Computed values

* bare ruthenium(0001), reaction [C4H6O2]H* + RuO4 → [C4H6O2]ORuO2(OH)* at a full inhibitor layer of butanoic acid (bound by nPrCOOH → C4H7O2* + ½ H2; 6.3 per nm²), less one molecule per cell,, 1.57 nm² slab cell, gas phase at 10 Pa: transition-state theory on optB88-vdW//r2SCAN+rVV10 (remark: not checked against measurements; an unconfirmed saddle; the adsorbed precursor is ionized, so this holds only at about one per cell; with estimated vibrations) log10 of the rate constant from the adsorbed state in s⁻¹ at 250 °C -3.6
* amorphous Al2O3 with 7.2 OH per nm², diethylzinc adsorbed on a full inhibitor layer of aniline (bound by aniline + OH* → C6H6N* + H2O; 4.5 per nm²), less one molecule per cell,, 1.11 nm² cell: transition-state theory on r2SCAN+rVV10 (remark: not checked against measurements; crowded by its periodic images; one patch of a glass that a learned potential made; the slab has a lower form; with estimated vibrations) Arrhenius activation energy of molecular desorption at 250 °C 0.51 eV, log10(A_des / s⁻¹) for molecular desorption at 250 °C 17.0, base-10 logarithm of the rate constant for desorption of the intact molecule in s⁻¹ at 150 °C 10.9, base-10 logarithm of the rate constant for desorption of the intact molecule in s⁻¹ at 250 °C 12.1, base-10 logarithm of the rate constant for desorption of the intact molecule in s⁻¹ at 350 °C 12.8
* bare tungsten(110), tris(cyclopentadienyl)lanthanum adsorbed on a full inhibitor layer of butanethiol (bound by BuSH → C4H9S* + ½ H2; 6.1 per nm²), less one molecule per cell,, 1.48 nm² surface unit cell: r2SCAN+rVV10 (remark: the reference layer relaxed to a lower form) minimum La(molecule)–H(inhibitor) distance 2.87 Å, height of the precursor La atom above the topmost heavy atom of the undisturbed layer 2.5 Å, Bader net charge of the adsorbate 0.00 e
* aminated (001) surface of monoclinic HfO2 with bridging NH2 and OH densities of 3.8 and 3.8 nm⁻², respectively, reaction [C4H9S]* + HfCl4 → Cl* + [C4H9S]HfCl3 at a full inhibitor layer of butanethiol (bound by BuSH + NH2* → C4H9S* + NH3; 3.8 per nm²), less one molecule per cell,, 1.06 nm² slab cell, gas phase at 10 Pa: transition-state theory on HSE06-D3(BJ)//r2SCAN+rVV10 (remark: not checked against measurements; in the adsorbed product the ligand only bridges to the surface; no saddle was found; the product can fall back, so it assumes a further step that takes 1 s; the products lie above the transition state; the slab has a lower form; with estimated vibrations) log10(net TOF / s⁻¹) at 150 °C, without competing reactions -10.1, log10(net TOF / s⁻¹) at 250 °C, without competing reactions -8.1, log10(net TOF / s⁻¹) at 350 °C, without competing reactions -5.4
* rutile SnO2(110), hydroxylated (terminal OH: 4.7 nm⁻², bridging OH: 4.7 nm⁻²), reaction O-H* + MoF6 → O-MoF5* + HF, 1.29 nm² surface unit cell: optB88-vdW//r2SCAN+rVV10 (remark: not checked against measurements; sensitive to the slab's thickness) overall reaction energy, separated reactants to separated products (annealed surface) -0.38 eV
* bare TiN(100), reaction [CH3O]* + Mo(CO)6 → [CH3O]Mo(CO)5* + CO at a full inhibitor layer of trimethoxy(propyl)silane (bound by Si(nPr)(OMe)3 → SiC5H13O2* + CH3O*; 1.7 per nm²), less one molecule per cell,, 1.78 nm² cell, gas at 10 Pa: transition-state theory on rev-vdW-DF2//r2SCAN+rVV10 (remark: not checked against measurements; an upper limit; other bonds change too; with estimated vibrations) Arrhenius activation energy for desorption of the gaseous product at 250 °C 1.08 eV, lg(k_des/s⁻¹) for gaseous product desorption, T = 250 °C 7.0
* wurtzite CoO(0001) with 5.7 bridging OH per nm² (a model of cobalt's native oxide), MoCl5 adsorbed on a full inhibitor layer of 3-hexyne (bound by hexyne + H* → C6H11*; 2.8 per nm²), less one molecule per cell,, 1.40 nm² cell: optB88-vdW//r2SCAN+rVV10 (remark: not checked against measurements; includes a rearrangement of the surface; this method nearly closes the oxide's gap) molecular adsorption energy (negative if bound) -2.81 eV
* bare copper(111), (1-ethyl-1,4-cyclohexadiene)(ethylbenzene)ruthenium adsorbed on a full inhibitor layer of acetic acid (bound by AcOH → C2H3O2* + ½ H2; 6.7 per nm²), 1.48 nm² surface unit cell: r2SCAN+rVV10 nearest molecule-to-inhibitor H-H distance 2.30 Å, height of the precursor Ru atom above the topmost heavy atom of the undisturbed layer 4.2 Å, Bader net charge of the adsorbate 0.00 e
* bare cubic-phase TaN(100) with a distortion, reaction Hf(NMe2)4 → C8H23HfN4* + H* (by C-H scission, on the surface's metal atoms; Hf(NMe2)4 = tetrakis(dimethylamido)hafnium) at a full inhibitor layer of aniline (bound by aniline → C6H6N* + ½ H2; 3.9 per nm²), 1.54 nm² slab cell, gas phase at 10 Pa: transition-state theory on optB88-vdW//r2SCAN+rVV10 (remark: not checked against measurements; from a constrained structure, not a true saddle; its electronic state is in doubt; the ideal slab's distortion is peculiar to this cell; with estimated vibrations) Arrhenius parameter E_a for the rate constant from the adsorbed state at 250 °C 2.56 eV, log10 of the rate constant from the adsorbed state in s⁻¹ at 250 °C -18.1, log10 of the reactive sticking probability at 250 °C -28.9
* methylated amorphous SiO2 with 2.8 × 10¹⁴ Si-CH3/cm² and 1.4 × 10¹⁴ OH/cm² (SiOCH model), reaction C4H7O2* + H2 → nPrCOOH + H* at a full inhibitor layer of butanoic acid (bound by nPrCOOH + OH* → C4H7O2* + H2O; 0.7 per nm²), 1.45 nm² surface unit cell: ωB97M-V//r2SCAN+rVV10 (remark: r2SCAN+rVV10 missed its lab check on layers' densities and losses; one patch of a glass that a learned potential made; the slab may have a lower form) energy barrier with respect to the adsorbed state 1.70 eV, energy of the transition state with respect to the separated reactants 1.59 eV, ΔE_rxn (separated reactants → adsorbed products) 0.57 eV, reaction energy including product desorption, relative to the separated reactants 1.23 eV, desorption energy of the gaseous by-product 0.67 eV
* hydroxylated (0001) face of hexagonal La2O3 at an areal OH density of 10.0 nm⁻², reaction O-H* + HfCl4 → O-HfCl3* + HCl, 1.20 nm² slab cell, gas phase at 10 Pa: transition-state theory on ωB97M-V//r2SCAN+rVV10 (remark: r2SCAN+rVV10 missed its lab check on sticking probabilities; a higher saddle may lie on the way; includes a rearrangement of the surface; other bonds change too; the saddle may be that of another motion; the slab has a lower form; the surface has many forms, and lower ones may exist) log10(net TOF / s⁻¹) at 250 °C, without competing reactions 0.9, log10(net TOF / s⁻¹) at 350 °C, without competing reactions 3.2, log10(net TOF / s⁻¹) at 450 °C, without competing reactions 4.0
* Cl-terminated Si(100)-(2×1), one Cl per surface dimer atom, reaction Cl* + Si3H8 → SiH3* + SiH2(SiH3)Cl, 1.18 nm² slab cell, gas phase at 10 Pa: transition-state theory on rev-vdW-DF2//r2SCAN+rVV10 (remark: this method missed its lab check on sticking probabilities; a higher saddle may lie on the way; a lower path may exist; other bonds change too; the saddle covers only part of the step) log10(net TOF / s⁻¹) at 150 °C, without competing reactions -17.7, log10(net TOF / s⁻¹) at 250 °C, without competing reactions -14.6, log10(net TOF / s⁻¹) at 350 °C, without competing reactions -12.5, log10(net TOF / s⁻¹) at 450 °C, without competing reactions -10.9
* (3 OH + 1 H2O) per 4 top Ga atoms on GaN(0001), reaction O-H* + HfCl4 → O-HfCl3* + HCl, 1.05 nm² slab cell, gas phase at 10 Pa: transition-state theory on HSE06-D3(BJ)//r2SCAN+rVV10 (remark: r2SCAN+rVV10 missed its lab check on sticking probabilities; a lower path may exist; includes a surface proton's move; other bonds change too; the polar slab has an unscreened field; the slab has a lower form) log10(net TOF / s⁻¹) at 150 °C, without competing reactions 4.2, log10(net TOF / s⁻¹) at 250 °C, without competing reactions 4.1, log10(net TOF / s⁻¹) at 350 °C, without competing reactions 4.1, log10(net TOF / s⁻¹) at 450 °C, without competing reactions 4.0
* hydroxylated w-ZnO(0001) with 5.6 bridging OH nm⁻², reaction O-H* + Hf(NEtMe)4 → O-Hf(NEtMe)3* + HNEtMe (Hf(NEtMe)4 = tetrakis(ethylmethylamido)hafnium), 1.08 nm² surface unit cell: r2SCAN+rVV10 (remark: this method missed its lab check on barriers; crowded by its periodic images; other bonds change too; the polar slab has an unscreened field) energy of the transition state with respect to the separated reactants -2.70 eV
* Si0.5Ge0.5(100)-2×1 surface with one hydrogen atom bonded to each end of every dimer, reaction Ge-H* + Ru(EtCp)2 → Ge-Ru(EtCp)* + EtCpH (Ru(EtCp)2 = bis(ethylcyclopentadienyl)ruthenium), 1.22 nm² slab cell, gas phase at 10 Pa: transition-state theory on optB88-vdW//r2SCAN+rVV10 (remark: r2SCAN+rVV10 missed its lab check on sticking probabilities; one random arrangement of the alloy) log10(net TOF / s⁻¹) at 150 °C, without competing reactions -13.5, log10(net TOF / s⁻¹) at 250 °C, without competing reactions -10.3, log10(net TOF / s⁻¹) at 350 °C, without competing reactions -8.5, log10(net TOF / s⁻¹) at 450 °C, without competing reactions -7.3
* amorphous InGaZnO4 with 6.9 OH/nm², reaction HfCp(NMe2)3 → Hf(C5H5)(NMe2)2* + NMe2* (with further changes of bonds; HfCp(NMe2)3 = (cyclopentadienyl)tris(dimethylamido)hafnium), 1.16 nm² slab cell, gas phase at 10 Pa: transition-state theory on HSE06-D3(BJ)//r2SCAN+rVV10 (remark: r2SCAN+rVV10 missed its lab check on sticking probabilities; a lower path may exist; crowded by its periodic images; one patch of a glass that a learned potential made; other bonds change too; the product can fall back, so it assumes a further step that takes 1 s; the slab has a lower form; with estimated vibrations) log10(net TOF / s⁻¹) at 150 °C, without competing reactions -12.2, log10(net TOF / s⁻¹) at 250 °C, without competing reactions -9.8, log10(net TOF / s⁻¹) at 350 °C, without competing reactions -8.3, log10(net TOF / s⁻¹) at 450 °C, without competing reactions -9.3